We ran PBE0 on corundum-type Ti2O3 (space group R-3c) and found that its Ti spin moment is 0.60 Bohr magnetons.